aminated monoclinic HfO2(001) with 3.8 × 10¹⁴ cm⁻² bridging NH2 and 3.8 × 10¹⁴ cm⁻² bridging OH, C atom (in C5H7O2; bonded to O and 2 C; one of 2 alike) of reacted acetylacetone (enol) (split into C5H7O2 (on Hf) and H (on N)), coverage = 0.95/nm2 by PBEsol ΔSCF on r2SCAN+rVV10 geometries (remark: its lab check passed, but had no case like this; the surface is metastable, as it has a lower form; other products may be lower; less sure, as electrons probably drifted into a level that the hole pulls down) -> C 1s XPS binding energy referred to the vacuum level of the surface before adsorption and calibrated to a single measured peak 291.75 eV
exchange reaction SiCl(CH3)3(g) + Si2H6(g) → SiHCl(CH3)2(g) + CH3SiH2SiH3(g) by transition-state theory with Eckart tunneling on PW6B95-D3(BJ)//ωB97X-D3(BJ) (remark: not checked against measurements) -> log10 of the high-pressure-limit rate constant (cm³ molecule⁻¹ s⁻¹) at 100 °C -52.3, log10 of the high-pressure-limit rate constant (cm³ molecule⁻¹ s⁻¹) at 200 °C -44.4, log10 of the high-pressure-limit rate constant (cm³ molecule⁻¹ s⁻¹) at 300 °C -39.2, log10 of the high-pressure-limit rate constant (cm³ molecule⁻¹ s⁻¹) at 400 °C -35.6
the gas-phase reaction YCp2(hmds) → YCp2 + hmds, hmds: bis(trimethylsilyl)amido by a collision-limit estimate on ωB97M(2)//PBE0-D3(BJ) (remark: not checked against measurements) -> log10(k∞,max/s⁻¹) at 200 °C -30.4, log10(k∞,max/s⁻¹) at 300 °C -21.3, log10(k∞,max/s⁻¹) at 400 °C -14.9
non-crystalline In–Ga–Zn oxide with [In]:[Ga]:[Zn] = 1:4:1, O atom (bonded to 1 In and 2 Ga; 3.86 Å from the defect) at interstitial H (charge -1; as H on metal; nearest metals Ga at 1.6 Å, Ga at 2.5 Å, In at 2.7 Å, Ga at 2.9 Å and Ga at 3.4 Å) by LAK on r2SCAN geometries (remark: such values missed their lab check; a learned potential made the glass; usually not the lowest form at this charge) -> NQCC C_Q for ¹⁷O 6.04 MHz
non-crystalline In–Ga–Zn oxide with [In]:[Ga]:[Zn] = 2:3:1, Ga atom (bonded to 4 O at 1.83 to 1.86 Å) (the higher in coupling of 2 such), pristine, quenched model 1 by r²SCAN (remark: such values missed their lab check; a learned potential made the glass) -> ⁷¹Ga QCC (C_Q) 10.5 MHz, EFG asymmetry parameter η 0.36
clean silicon (100) surface with p(2×2) ordering of buckled dimers, PCl3 adsorbed, surface cell area 1.18 nm² by r2SCAN+rVV10 -> nearest-neighbor distance from the molecule's P to surface Si 2.30 angstrom
RuOF4/Al(CH3)3 thermal ALD process for Ru on Ru(0001), doses: 10 Pa for 2 s then 100 Pa for 10 s, with 5 s purges by a mean-field microkinetic model on optB88-vdW//rev-vdW-DF2 (worse than guessing on published processes) (remark: this model missed its lab check; no growth of Ru, with solid C favoured; that may be false, as this functional puts deposition too far uphill) -> net growth per cycle of ruthenium at a deposition temperature of 100 °C 0.00 atoms/nm², net growth per cycle of ruthenium at a deposition temperature of 200 °C 0.00 atoms/nm²
tetragonal (P42/nmc) ZrO2, clamped to the polar phase's (111) plane at -2% biaxial strain, in its own lowest orientation by HSE06 on r2SCAN+rVV10 geometries (remark: the same calculation in r2SCAN+rVV10 missed its lab check) -> energy relative to the polar orthorhombic Pca2_1 film 11.9 meV per formula unit
wurtzite-type AlN with zinc substituted on 8.33% and zirconium on 8.33% of the cation sites, (0001) growth plane, -3% biaxial strain, one quasi-random Al40Zn4Zr4N48 simulation cell, free of domain walls by r²SCAN (remark: not checked against measurements) -> piezoelectric coefficient e33 1.18 C/m2, piezoelectric coefficient e31 -0.83 C/m2, piezoelectric coefficient e15 -0.56 C/m2, effective e31 of a clamped film -1.19 C/m2
shorted PbTiO3-based FeCAP (P4mm phase, (001) orientation) with Pt(001) electrodes, 16 cation planes thick, ending in TiO2 below and PbO above, fcc Pt strained to fit the film, abrupt single-domain model, polarized toward the top interface, at the interface that the polarization points away from by r2SCAN+rVV10 (remark: not checked against measurements) -> number of contacts from film O to electrode Pt, normalized by interface area 13.3 per nm², shortest contact distance between film O and electrode Pt atoms 2.05 angstrom, interatomic distance averaged over O(film)···Pt(electrode) contacts 2.06 angstrom, number of contacts from film Ti to electrode Pt, normalized by interface area 26.6 per nm², shortest contact distance between film Ti and electrode Pt atoms 3.05 angstrom, interatomic distance averaged over Ti(film)···Pt(electrode) contacts 3.06 angstrom
the gas-phase dissociative electron attachment e⁻ + InHMeCl → InHMe⁻ + Cl by ωB97M-V//ωB97X-D3(BJ) (remark: not checked against measurements) -> thermochemical onset at 0 K 3.03 eV
reaction CHCHCHCHCH(a) → CHCHCCHCH(a) + H(a) on PtSi(011), Si termination, b < a < c axis convention by RPBE//rev-vdW-DF2 (remark: not checked against measurements) -> reaction energy relative to isolated adsorbed species, without coadsorbate interactions -0.07 eV